With GGA-PBEsol, we obtain for InAlO$_{3}$ in R3m, No. 160 a wavenumber of the lowest-lying optical phonon at the Brillouin zone centre (negative if imaginary) of 180.1 cm⁻¹, an average ε$_{∞}$ of 4.011, an orientationally averaged refractive index in the long-wavelength limit of 2.003 and an optical anisotropy Δn (n$_{e}$ − n$_{o}$) of -0.066. With GGA-PBEsol, we obtain for a freestanding sheet of In$_{3}$GaSe$_{3}$S (biaxial in-plane strain ε = +0.75%) (remark: doubtful) an orientationally averaged effective hole mass (harmonic average) of 6.825 m_0.